Simulation summary

compound; case; method; remark; change in spin moment of the ferromagnetic slab upon adsorption [μB per molecule]
bare Co(0001) surface; ordered monolayer of the amine C6H7N (R-NH2 → RNH2*, R = phenyl), grafting density 3.81 molecules/nm², 2 per simulation cell; BEEF-vdW on rev-vdW-DF2 geometries; "not checked against measurements; uncertain by about 0.2 μB"; -0.2